Calculated properties

- a 2-atom Mg cluster on Si(111), with one H on each top Si atom, lowest form found, unreacted with the surface: rev-vdW-DF2 (remark: the same calculation in r2SCAN+rVV10 missed its lab check) binding energy per atom against isolated adatoms (positive if bound) 0.06 eV, energy to detach one atom as an isolated adatom 0.11 eV, energy per atom relative to the bulk metal 1.18 eV, binding energy per atom against free atoms (positive if bound) 0.20 eV
- a 2-atom Sn cluster on Ru(0001), with a quarter layer of O in hcp hollows (2×2), lowest form found, unreacted with the surface: r2SCAN+rVV10 (remark: this method missed its lab check; the slab's magnetism may be an artefact) binding energy per atom against isolated adatoms (positive if bound) -0.04 eV, energy to detach one atom as an isolated adatom -0.07 eV, binding energy per atom against free atoms (positive if bound) 4.22 eV
- W_4/θ-TaN(0001) with 1 ML NH occupying the next N sites, lowest-lying isomer found, unreacted with the support: PBEsol (remark: the same calculation in r2SCAN+rVV10 missed its lab check; rests on an intact structure that is metastable against reacting with the surface; an idealized termination) binding energy per atom against isolated adatoms (positive if bound) 1.08 eV, energy to detach one atom as an isolated adatom 1.89 eV, energy per atom relative to the bulk metal 2.98 eV, binding energy per atom against free atoms (positive if bound) 6.16 eV, energy to split into adsorbed clusters of 2 and 2 atoms 2.98 eV
- Ru_2 cluster on α-cristobalite SiO2(101) with 4.9 single silanols per nm², lowest-lying isomer found, unreacted with the support: r2SCAN+rVV10 (remark: this method missed its lab check; may include a change of the surface itself; rests on an intact structure that is metastable against reacting with the surface) binding energy per atom against isolated adatoms (positive if bound) 1.28 eV, energy to detach one atom as an isolated adatom 2.55 eV
- cluster of 4 Mo atoms on TiN(111) where the next N layer is replaced in full by F, lowest-lying isomer found, unreacted with the support: RPBE (remark: the same calculation in r2SCAN+rVV10 missed its lab check; a larger cell may hold a lower, longer shape; rests on an intact structure that is metastable against reacting with the surface; a cluster changed between flat and heaped in this method; an idealized termination; the flat form isn't level) binding energy per atom against isolated adatoms (positive if bound) 2.39 eV, energy to detach one atom as an isolated adatom 3.53 eV, energy per atom relative to the bulk metal 3.25 eV, binding energy per atom against free atoms (positive if bound) 2.40 eV, energy to split into adsorbed clusters of 2 and 2 atoms 2.32 eV
- a 5-atom Pd cluster on bare β-Mo2N(001), lowest form found, unreacted with the surface: RPBE (remark: the same calculation in r2SCAN+rVV10 missed its lab check) binding energy per atom against isolated adatoms (positive if bound) -0.04 eV, energy to detach one atom as an isolated adatom 0.32 eV, binding energy per atom against free atoms (positive if bound) 3.29 eV
- a 2-atom Au cluster on Mo(110), lowest form found, unreacted with the surface: PBEsol (remark: the same calculation in r2SCAN+rVV10 missed its lab check) binding energy per atom against isolated adatoms (positive if bound) 0.04 eV, energy to detach one atom as an isolated adatom 0.09 eV, energy per atom relative to the bulk metal -0.38 eV, binding energy per atom against free atoms (positive if bound) 4.12 eV
- clean MgO(100) surface with an adsorbed Ni_3 cluster, lowest-lying isomer found, unreacted with the support: rev-vdW-DF2 (remark: the same calculation in r2SCAN+rVV10 missed its lab check) binding energy per atom against isolated adatoms (positive if bound) 0.94 eV, energy to detach one atom as an isolated adatom 1.68 eV, energy per atom relative to the bulk metal 2.13 eV